- unmodified copper (100), ordered monolayer of the alkyne C20H38 (R-C≡CH → RCC* + ½ H2, R = octadecyl), packing density 4.51 molecules/nm², 2 per supercell: optB88-vdW on rev-vdW-DF2 geometries (remark: this kind of calculation missed its lab check; such changes were mostly too negative; noisy by about 0.05 eV) WF shift vs. uncoated substrate -1.66 eV
- bare anatase TiO2(101), ordered monolayer of the carboxylic acid C12H24O2 (R-COOH → RCOO* + H*, R = undecyl, H* on a surface anion), 2.58 molecules per nm², 1 per cell: r2SCAN+rVV10 on rev-vdW-DF2 geometries (remark: this kind of calculation missed its lab check; such changes were mostly too negative) work function change upon coating (vacuum level shift, no band bending) -1.43 eV